First-principles data

At the rVV10 level, hexagonal SnZnSe2 in P63mc shows a stiffness matrix element C13 of 12.65 GPa, a stiffness matrix element C33 of 36.08 GPa, a stiffness matrix element C44 of 5.05 GPa and an isotropic Poisson ratio (VRH) of 0.320.
According to DFT (r2SCAN), GaAl5N5P in R3 has a stiffness matrix element C13 of 84.78 GPa, a stiffness matrix element C33 of 329.1 GPa, a stiffness matrix element C44 of 89.13 GPa, an isotropic Poisson ratio (VRH) of 0.254, a HV (empirical estimate) of 15.45 GPa and a polycrystalline longitudinal sound velocity of 9.359 km/s.
According to DFT (PBEsol), tetragonal HgZn4SSe4 in I-4m2 has a stiffness matrix element C13 of 54.13 GPa, a stiffness matrix element C33 of 86.82 GPa, a stiffness matrix element C44 of 34.98 GPa, an isotropic Poisson ratio (VRH) of 0.324, a polycrystalline longitudinal sound velocity of 4.091 km/s and a vt (polycrystal) of 2.087 km/s.
According to hybrid DFT (HSE06), rhombohedral CdB2PbO6 in R-3 has a stiffness matrix element C13 of 91.56 GPa, a stiffness matrix element C33 of 146.8 GPa, a stiffness matrix element C44 of 43.62 GPa, an isotropic Poisson ratio (VRH) of 0.325, a polycrystalline longitudinal sound velocity of 5.631 km/s and a vt (polycrystal) of 2.869 km/s.
According to DFT (PBEsol), trigonal YInW2O8 in P-3m1 has a stiffness matrix element C13 of 18.53 GPa, a stiffness matrix element C33 of 36.36 GPa, a stiffness matrix element C44 of 8.37 GPa, an isotropic Poisson ratio (VRH) of 0.335, a polycrystalline longitudinal sound velocity of 3.123 km/s and a vt (polycrystal) of 1.557 km/s.
According to DFT (PBEsol), hexagonal WTiGe2 in P-6m2 has a stiffness matrix element C13 of 140.6 GPa, a stiffness matrix element C33 of 311.0 GPa, a stiffness matrix element C44 of 126.1 GPa, a direction-averaged Drude plasma frequency of 4.882 eV, a Drude plasma frequency for light polarized in the basal plane of 5.420 eV and an unscreened plasma frequency along c of 3.569 eV.
According to hybrid DFT (HSE06), Rh2ZnGe in P4/mmm has a stiffness matrix element C13 of 150.4 GPa, a stiffness matrix element C33 of 261.7 GPa, a stiffness matrix element C44 of 40.56 GPa, an isotropic Poisson ratio (VRH) of 0.380, a polycrystalline longitudinal sound velocity of 5.029 km/s and a vt (polycrystal) of 2.213 km/s.
At the DFT (PBEsol) level, tetragonal YCuOS in P4/nmm shows a stiffness matrix element C13 of 67.43 GPa, a stiffness matrix element C33 of 131.4 GPa, a stiffness matrix element C44 of 32.96 GPa, an isotropic Poisson ratio (VRH) of 0.306, a polycrystalline longitudinal sound velocity of 5.358 km/s and a vt (polycrystal) of 2.831 km/s.
At the DFT (PBEsol) level, Al7As2Sb5 in R3m shows a stiffness matrix element C13 of 31.38 GPa, a stiffness matrix element C33 of 112.3 GPa, a stiffness matrix element C44 of 27.33 GPa, an isotropic Poisson ratio (VRH) of 0.271, a HV (empirical estimate) of 4.673 GPa and a polycrystalline longitudinal sound velocity of 4.896 km/s.
At the hybrid DFT (HSE06) level, tetragonal HfAlC2 in P4/mmm shows a stiffness matrix element C13 of 105.4 GPa, a stiffness matrix element C33 of 335.5 GPa, a stiffness matrix element C44 of 73.66 GPa, an isotropic Poisson ratio (VRH) of 0.283, a polycrystalline longitudinal sound velocity of 6.357 km/s and a vt (polycrystal) of 3.499 km/s.
At the DFT (PBEsol) level, tetragonal CuSc3As2Te2 in P-4m2 shows a stiffness matrix element C13 of 52.09 GPa, a stiffness matrix element C33 of 59.92 GPa, a stiffness matrix element C44 of 5.78 GPa, an isotropic Poisson ratio (VRH) of 0.444, a polycrystalline longitudinal sound velocity of 3.818 km/s and a vt (polycrystal) of 1.210 km/s.
According to GAM, trigonal YAlO3 (yttrium orthoaluminate) in P3m1 has a stiffness matrix element C13 of 17.23 GPa, a stiffness matrix element C33 of 33.02 GPa, a stiffness matrix element C44 of 21.35 GPa, an isotropic Poisson ratio (VRH) of 0.226, a polycrystalline longitudinal sound velocity of 5.125 km/s and a vt (polycrystal) of 3.050 km/s. Experiment gives YAlO3 (perovskite structure, Pnma) a longitudinal speed of sound of 8.12 km/s (polycrystal) and a transverse speed of sound of 4.57 km/s (polycrystal).
At the DFT (PBEsol) level, rhombohedral ordered BaS0.25Se0.75 in R-3m shows a stiffness matrix element C13 of 31.00 GPa, a stiffness matrix element C33 of 63.04 GPa, a stiffness matrix element C44 of 32.43 GPa, an isotropic Poisson ratio (VRH) of 0.263, a polycrystalline longitudinal sound velocity of 3.837 km/s and a vt (polycrystal) of 2.176 km/s.
According to PBEsol+U+D3(BJ), rhombohedral Mg2BiSbO6 in R-3 has a stiffness matrix element C13 of 94.07 GPa, a stiffness matrix element C33 of 244.6 GPa, a stiffness matrix element C44 of 76.35 GPa, an isotropic Poisson ratio (VRH) of 0.278, a polycrystalline longitudinal sound velocity of 6.350 km/s and a vt (polycrystal) of 3.520 km/s.
At the DFT (r2SCAN) level, Be2SeTe in I-42d shows a stiffness matrix element C13 of 45.41 GPa, a stiffness matrix element C33 of 116.1 GPa, a stiffness matrix element C44 of 60.43 GPa, an isotropic Poisson ratio (VRH) of 0.214, a polycrystalline longitudinal sound velocity of 5.337 km/s and a vt (polycrystal) of 3.220 km/s.
At the DFT (PBEsol) level, tetragonal Ir2InGe in P4/mmm shows a stiffness matrix element C13 of 154.2 GPa, a stiffness matrix element C33 of 321.6 GPa, a stiffness matrix element C44 of 32.32 GPa, an isotropic Poisson ratio (VRH) of 0.384, a polycrystalline longitudinal sound velocity of 4.287 km/s and a vt (polycrystal) of 1.864 km/s.
According to DFT-LDA, tetragonal ordered Sr0.25Ca0.75S in P4/mmm has a stiffness matrix element C13 of 22.51 GPa, a stiffness matrix element C33 of 150.7 GPa, a stiffness matrix element C44 of 31.89 GPa, an isotropic Poisson ratio (VRH) of 0.233, a polycrystalline longitudinal sound velocity of 6.289 km/s and a vt (polycrystal) of 3.710 km/s.
At the hybrid DFT (HSE06) level, tetragonal HfTiMnRh in P4mm shows a stiffness matrix element C13 of 106.1 GPa, a stiffness matrix element C33 of 382.0 GPa, a stiffness matrix element C44 of 90.73 GPa, an isotropic Poisson ratio (VRH) of 0.274, a polycrystalline longitudinal sound velocity of 5.594 km/s and a vt (polycrystal) of 3.122 km/s.
At the DFT (PBEsol) level, rhombohedral LuScSe2 in R3m shows a stiffness matrix element C13 of 70.22 GPa, a stiffness matrix element C33 of 144.1 GPa, a stiffness matrix element C44 of 71.43 GPa, a direction-averaged Drude plasma frequency of 2.205 eV, an unscreened plasma frequency along c of 1.882 eV and a direction-averaged resistivity scaling figure of merit (ρ0λ) of 38.96 10⁻¹⁶ Ω m².
At the HSE12s level, tetragonal SrCa2Zn in P4/mmm shows a stiffness matrix element C13 of 12.71 GPa, a stiffness matrix element C33 of 31.10 GPa, a stiffness matrix element C44 of 12.34 GPa, an isotropic Poisson ratio (VRH) of 0.245, a polycrystalline longitudinal sound velocity of 3.671 km/s and a vt (polycrystal) of 2.134 km/s.
According to hybrid DFT (HSE06), Zr2VAl3 in R-3m has a stiffness matrix element C13 of 56.91 GPa, a stiffness matrix element C33 of 239.8 GPa, a stiffness matrix element C44 of 104.9 GPa, a highest spin magnetic moment among all atomic sites of 2.015 μ_B, an isotropic Poisson ratio (VRH) of 0.173 and a polycrystalline longitudinal sound velocity of 7.075 km/s.
According to DFT (PBEsol), Co4Rh in I4/m has a stiffness matrix element C13 of 192.6 GPa, a stiffness matrix element C33 of 313.5 GPa, a stiffness matrix element C44 of 152.6 GPa, a highest spin magnetic moment among all atomic sites of 1.758 μ_B, an isotropic Poisson ratio (VRH) of 0.303 and a polycrystalline longitudinal sound velocity of 6.130 km/s.
At the DFT (PBEsol) level, Ca4AsSbO in I4mm shows a stiffness matrix element C13 of 27.80 GPa, a stiffness matrix element C33 of 86.92 GPa, a stiffness matrix element C44 of 33.55 GPa, an isotropic Poisson ratio (VRH) of 0.218, a polycrystalline longitudinal sound velocity of 5.260 km/s and a vt (polycrystal) of 3.160 km/s.
At the DFT (PBEsol) level, LiSbSe2 in R-3m shows a stiffness matrix element C13 of 25.27 GPa, a stiffness matrix element C33 of 61.65 GPa, a stiffness matrix element C44 of 24.62 GPa, an isotropic Poisson ratio (VRH) of 0.246, a polycrystalline longitudinal sound velocity of 3.853 km/s and a vt (polycrystal) of 2.236 km/s.
At the DFT (PBEsol) level, rhombohedral InSbO3 in R3m shows a stiffness matrix element C13 of 39.47 GPa, a stiffness matrix element C33 of 93.49 GPa, a stiffness matrix element C44 of 16.46 GPa, an isotropic Poisson ratio (VRH) of 0.360, a polycrystalline longitudinal sound velocity of 4.307 km/s and a vt (polycrystal) of 2.014 km/s.
At the DFT (PBEsol) level, tetragonal Ba2ZnAl in P4/mmm shows a stiffness matrix element C13 of 18.50 GPa, a stiffness matrix element C33 of 38.33 GPa, a stiffness matrix element C44 of 24.06 GPa, a direction-averaged Drude plasma frequency of 3.766 eV, a Drude plasma frequency for light polarized in the basal plane of 3.520 eV and an unscreened plasma frequency along c of 4.216 eV.
At the DFT-LDA level, CrGe2 in I4/mmm shows a stiffness matrix element C13 of 93.40 GPa, a stiffness matrix element C33 of 300.2 GPa, a stiffness matrix element C44 of 154.3 GPa, an isotropic Poisson ratio (VRH) of 0.187, a polycrystalline longitudinal sound velocity of 6.399 km/s and a vt (polycrystal) of 3.969 km/s.
At the DFT (PBEsol) level, tetragonal HfTiMnAu in P4mm shows a stiffness matrix element C13 of 145.2 GPa, a stiffness matrix element C33 of 227.5 GPa, a stiffness matrix element C44 of 39.35 GPa, an isotropic Poisson ratio (VRH) of 0.378, a polycrystalline longitudinal sound velocity of 4.282 km/s and a vt (polycrystal) of 1.899 km/s.
According to hybrid DFT (HSE06), trigonal ordered W0.5Mo0.5N in P3m1 has a stiffness matrix element C13 of 271.2 GPa, a stiffness matrix element C33 of 690.2 GPa, a stiffness matrix element C44 of 55.49 GPa, an isotropic Poisson ratio (VRH) of 0.373, a polycrystalline longitudinal sound velocity of 6.178 km/s and a vt (polycrystal) of 2.776 km/s.
At the DFT (PBEsol) level, ScInN2 in R-3m shows a stiffness matrix element C13 of 102.0 GPa, a stiffness matrix element C33 of 359.6 GPa, a stiffness matrix element C44 of 85.10 GPa, an isotropic Poisson ratio (VRH) of 0.264, a polycrystalline longitudinal sound velocity of 7.213 km/s and a vt (polycrystal) of 4.084 km/s.
At the DFT (PBEsol) level, KCdP in P63/mmc shows a stiffness matrix element C13 of 10.86 GPa, a stiffness matrix element C33 of 32.45 GPa, a stiffness matrix element C44 of 14.97 GPa, an isotropic Poisson ratio (VRH) of 0.231, a polycrystalline longitudinal sound velocity of 4.097 km/s and a vt (polycrystal) of 2.424 km/s.
According to DFT (PBEsol), tetragonal Hf2TiAl in P4/mmm has a stiffness matrix element C13 of 86.75 GPa, a stiffness matrix element C33 of 177.4 GPa, a stiffness matrix element C44 of 95.01 GPa, a direction-averaged Drude plasma frequency of 3.509 eV, a Drude plasma frequency for light polarized in the basal plane of 3.561 eV and an unscreened plasma frequency along c of 3.402 eV.